Simulation summary

[GGA-PBEsol] orthorhombic TaNb₄N₅ (Amm2), (001) plane strained biaxially by +2.25%, remaining dimensions unchanged: density of electronic states g(E) within roughly 0.2 eV on either side of the Fermi level = 0.089 states/eV per atom, strain energy per atom = 27.20 meV atom⁻¹, half-trace of the in-plane stress tensor (compression negative) = 17.61 GPa
[GGA-PBEsol] orthorhombic Cu₂NiSn (Cmcm), -0.5% (001) biaxial strain: density of electronic states g(E) within roughly 0.2 eV on either side of the Fermi level = 0.450 states/eV per atom
[revTPSS] monoclinic RuPd₂NiSi₄ (Pm): density of electronic states g(E) within roughly 0.2 eV on either side of the Fermi level = 0.256 states/eV per atom
[PW91] monoclinic CrMnB₈ (C2/m): density of electronic states g(E) within roughly 0.2 eV on either side of the Fermi level = 0.182 states/eV per atom
[rev-vdW-DF2] rhombohedral Sn₂Si₃C₅ (R3m): density of electronic states g(E) within roughly 0.2 eV on either side of the Fermi level = 0.142 states/eV per atom
[r²SCAN] rhombohedral CoNi₃Si₄ (R3), under uniaxial strain of +1% in the [0001] direction: density of electronic states g(E) within roughly 0.2 eV on either side of the Fermi level = 0.241 states/eV per atom, strain energy per atom = 0.832 meV atom⁻¹, uniaxial tensile stress (negative in compression) = 2.361 GPa
[LDA] cubic FeAg₃ (Pm3̄m) (remark: not the ground state): density of electronic states g(E) within roughly 0.2 eV on either side of the Fermi level = 1.881 states/eV per atom, mean carrier speed at the Fermi energy = 1.766 10⁵ m/s, spin polarization ratio near the Fermi energy = -81.70 %, maximum site-projected spin moment = 3.020 Bohr magnetons
[GGA-PBEsol] body-centered cubic nickel: density of electronic states g(E) within roughly 0.2 eV on either side of the Fermi level = 1.656 states/eV per atom, mean carrier speed at the Fermi energy = 2.692 10⁵ m/s, spin polarization ratio near the Fermi energy = -60.81 %, maximum site-projected spin moment = 0.540 Bohr magnetons [observed: Ni (fcc, Fm-3m): ordered moment 0.6 μB (for Ni, 0 K, neutron diffraction)]
[optB88-vdW] tetragonal BeFeNi₂ (P4/mmm), (001) plane strained biaxially by +2.25%, remaining dimensions unchanged: density of electronic states g(E) within roughly 0.2 eV on either side of the Fermi level = 0.553 states/eV per atom, spin polarization ratio near the Fermi energy = -24.79 %, maximum site-projected spin moment = 2.740 Bohr magnetons
[GGA-PBE] Zr2MoRh3 (R-3m), +1.5% biaxial strain in the (0001) plane: density of electronic states g(E) within roughly 0.2 eV on either side of the Fermi level = 0.958 states/eV per atom, strain energy per atom = 7.650 meV atom⁻¹, half-trace of the in-plane stress tensor (compression negative) = 4.667 GPa
[LDA] tungsten telluride, 2D form: density of electronic states g(E) within roughly 0.2 eV on either side of the Fermi level = 0.170 states/eV per atom
[TPSS] hexagonal tungsten phosphide (P6̄m2): density of electronic states g(E) within roughly 0.2 eV on either side of the Fermi level = 0.399 states/eV per atom, mean carrier speed at the Fermi energy = 6.613 10⁵ m/s